Simulation summary

Task: estimate the r²SCAN+rVV10 result for the (101) surface of KCdCl3 (Pnma) (ending in Cl over K).
Answer: filled surface states above valence top 0.40 eV and tensile surface stress averaged over directions 0.2 N/m

Q: What does r²SCAN give for the (110) surface of jadeite (NaAlSi2O6) (C2/c) (ending in O over AlO, from the bulk band edges)?
A: The ionization potential is 7.9 eV.

Q: What does r²SCAN+rVV10 with HSE06 band edges give for interstitial P in CuPt-ordered In2AsP (R3m)?
A: The zero phonon line (electron capture at charge +1) is 0.59 eV, the relaxation energy (electron capture at charge +1) is 1.07 eV, the mean phonon energy (electron capture at charge +1) is 15 meV, the lower bound on the Huang Rhys factor (electron capture at charge +1) is 72.2 and the classical barrier to nonradiative capture (electron capture at charge +1) is 0.05 eV.

Task: estimate the HSE result for the (Hᵢ + S_{As}) complex in gallium arsenide.
Answer: binding energy (positive if they attract) (Fermi level at the valence band's top) -0.36 eV, binding energy (positive if they attract) (Fermi level at mid-gap) 0.36 eV, binding energy (positive if they attract) (Fermi level at the conduction band's bottom) 0.83 eV and binding energy (positive if they attract) (between neutral defects) 1.71 eV

Q: What does r²SCAN with HSE06 band edges give for the point defect Oᵢ in cubic Cd₃MgO₄ (P4̄3m, #215) (at the allowed chemical potentials that minimize its formation energy)?
A: The formation energy with Fermi level at valence band top (charge +2) is 2.29 eV, the formation energy with Fermi level at valence band top (charge +1) is 1.64 eV, the formation energy with Fermi level at valence band top (charge 0) is 2.56 eV and the formation energy with Fermi level at valence band top (charge -1) is 4.81 eV.

Task: estimate the r²SCAN result for the neutral point defect v_{Sn} in SnMn₃N antiperovskite (Sn-rich limit) (remark: ends as Mn on Sn's site beside a vacancy of Mn).
Answer: unrelaxed formation energy 1.74 eV and change of net moment 2 μB

Q: What does r²SCAN+U give for monoclinic nickel oxalate (P2₁/c, #14)?
A: The net moment is 0.0 μB per atom.

Task: estimate the r²SCAN+rVV10 result for a (110) slab of tetragonal InHg₂AgTe₄ (I4̄2m, #121) (terminated by a half layer of Hg₂Te₂ over AgInTe₂).
Answer: surface energy 0.4 J/m²

Task: estimate the r²SCAN with HSE06 band edges result for the point defect La_{Sr} in monoclinic Bi₂Sr₂O₂S₃ (C2/m, #12) (at the allowed chemical potentials that minimize its formation energy).
Answer: formation energy with Fermi level at valence band top (charge +1) -0.86 eV and formation energy with Fermi level at valence band top (charge -1) 2.85 eV

Task: estimate the r²SCAN result for the (11-20) surface of ZnIn2SnO6 (R3) (ending in O over O and O, from the bulk band edges).
Answer: ionization potential 7.4 eV

Task: estimate the HSE result for monoclinic Ca₂Br₃Cl (C2/m, #12).
Answer: theoretical layer band gap 6.50 eV

Task: estimate the PBE0 result for F on O's site next to a vacancy of Sn in rutile SnO2 (P42/mnm) (remark: the host may rearrange around F_O–v_Sn(+1); F_O–v_Sn can rearrange into a lower defect; v_Sn(0) can rearrange into a lower defect; the host may rearrange around v_Sn(0); v_Sn can rearrange into a lower defect).
Answer: binding energy (positive if they attract) (F_O(+1) + v_Sn(0) → F_O–v_Sn(+1)) 1.47 eV